Computed values

Task: estimate the r²SCAN result for a (100)-oriented film of CaMgPt2Al (about 10 Å thick, with Zn for the outermost Al).
Answer: work function 3.64 eV

Q: What does PET-OMat-S (machine-learned potential) give for an arsenic atom occupying a germanium lattice site (4-fold site) in Ca2CuZn4Ge3 (No. 21) (1 in 9)?
A: The substitution energy is -0.16 eV.

Task: estimate the LDA result for CdZnSi2As4 (I-4).
Answer: electron effective mass 0.05 m_e

Task: estimate the SOGGA11 result for a neutral vacancy on the molybdenum sublattice (site 1 of 2) in TaWMo2S8 (No. 6) (24-atom cell).
Answer: density of states within about 0.4 eV of the Fermi level 0.412 states/eV per atom

Task: estimate the HSE06+D3 result for HfTiSnSe5S (Cm).
Answer: volume 24.7 Å³/atom

Q: What does HISS give for Sn substituting for Al (site 2 of 2) in D022 VAl3 (I4/mmm) (1 in 27)?
A: The density of states within about 0.4 eV of the Fermi level is 0.078 states/eV per atom.

Task: estimate the GGA-PBEsol result for BaMgAu2 (10-10) (No. 166) (8.1 Å film).
Answer: calculated band gap 0.00 eV

Q: What does r²SCAN give for SrRuP2O8 (No. 12)?
A: The lattice constant a is 7.956 Å, the lattice constant b is 5.231 Å, the lattice constant c is 7.415 Å and the β of the conventional cell is 94.18 °.